{"formula": "LaB3N4", "sg": "P-62c", "xc": "HSE06", "computed smallest direct band-gap energy Eg,dir [eV]": 2.67}